DFT results

GGA-PBEsol run on rutile (TiO2), point defect Co(Ti), 1-in-16 replacement (remark: doubtful) finished: substitution energy E_sub = 7.24 eV
HSE06 run on PtIn2 [Fm-3m], point defect Pd(In), 1-in-16 replacement (remark: doubtful: it includes the strain energy of another functional's geometry) finished: substitution energy E_sub = 0.48 eV
GGA-PBEsol run on chalcopyrite AgAlTe2, point defect Cd(Ag), 1-in-8 replacement finished: substitution energy E_sub = 0.81 eV
GGA-PBEsol run on Sc2CoAl8 [P4/mmm], point defect Nb(Sc), 1-in-8 replacement finished: substitution energy E_sub = 0.73 eV
GGA-PBEsol run on NbS2, As substituting for S in a sheet, 1 in 24 (remark: doubtful: the cells may differ in a second way, such as a distortion that only some of them made, so their differences needn't come from the stated change) finished: substitution energy E_sub = 1.70 eV
r²SCAN run on LaPtNiAl [R3m], point defect Fe(Al), 1-in-8 replacement finished: substitution energy E_sub = 1.54 eV
r2SCAN+SOC run on D022 TiAl3, point defect Ru(Al) (site 2 of 2), 1-in-27 replacement (remark: doubtful: it includes the strain energy of another functional's geometry) finished: substitution energy E_sub = 0.32 eV
GGA-PBEsol run on ordered Cd0.25Hg0.75S [Pmn2_1], point defect Zn(Cd), 1-in-4 replacement finished: substitution energy E_sub = -0.29 eV